Calculated properties

crystal; symmetry; case; functional; remark; result
Sr2HfSnO6; #87; -; SCAN; doubtful: it includes the strain energy of another functional's geometry; formation energy -3.2 eV per atom
2H-SnS2; #164; +1.6% equibiaxial strain in (0001); BLYP+D3(BJ); doubtful: it relaxed to a cell whose proportions differ from the given one's by over 8%; "energy relative to the unstrained cell 4.357 meV/atom; mean in-plane stress, positive in tension 1.868 GPa"
Sr3ReH7; P63/mmc; -; GLLB-SC; -; computed band gap 2.5 eV
La2NiTiO6; #123; -; MACE-MPA-0 (machine-learned potential); -; lowest optical phonon at the zone centre (negative if imaginary) -90.84 cm⁻¹
MoSeTe; #186; -1% equibiaxial strain in (0001); PBE+D2; -; computed band gap 0.7 eV
ordered Mg0.25Cd0.5Zn0.25O; #156; +2.4% equibiaxial strain in (10-10); SevenNet-l3i5 (machine-learned potential); -; volume 15 Å³ per atom
TlBiI4; Cmmm; -; PBE; doubtful: it includes the strain energy of another functional's geometry; formation energy -0.6 eV per atom
NbMo2; #69; -; PBEsol; -; "density of states within about 0.2 eV of the Fermi level 0.525 states/eV per atom; mean Fermi velocity 8.062 10⁵ m/s; shear modulus (Hill average) 104.2 GPa; Young's modulus (Hill average) 274.1 GPa; Poisson's ratio (Hill average) 0.316; longitudinal speed of sound in a polycrystal 6.259 km/s"